Formula  System  Method  Result
sapphire (aluminum(III) oxide)  point defect Tc_Al, charge +2, spin 1, about C1 symmetry, nucleus: Al with 6 O at 1.84 to 1.96 Å, 3.32 Å from the atom with the most spin  DFT-HSE06  quadrupole coupling constant CQ(²⁷Al) -2.28 MHz; EFG asymmetry parameter η 0.70; net spin within the atom's Voronoi cell 0.006 electrons; PAW-sphere s spin population of the atom 0.002 electrons; PAW-sphere p spin population of the atom 0.003 electrons; d-orbital spin population in the atom's PAW sphere 0.002 electrons
w-aluminium nitride  Zr_Al–H_i, charge -1, spin 1/2, about Cs symmetry, nucleus: Al with 4 N at 1.85 to 1.91 Å, 3.06 Å from the atom with the most spin  DD-PBE0 on HSE06 geometries  quadrupole coupling constant CQ(²⁷Al) 1.52 MHz; net spin within the atom's Voronoi cell 0.016 electrons